DFT results

crystal & space group & system & method & remark & volume [Å³/atom] \\
\hline
orthorhombic OSnTi$_2$ & Cmmm, no. 65 & - & DFT-PBEsol & - & 15.3 \\
hexagonal MoNiRu & P$\bar{6}$m2, no. 187 & - & SevenNet-0 (machine-learned potential) & - & 13.5 \\
cubic GeV & P2$_1$3, no. 198 & - & MACE-MPA-0 (machine-learned potential) & - & 14.3 \\
Co2NiAl & P4/mmm & at 6 GPa & EAM (force field) & doubtful: it relaxed to a cell whose proportions differ from the given one's by over 8% & 11.8 \\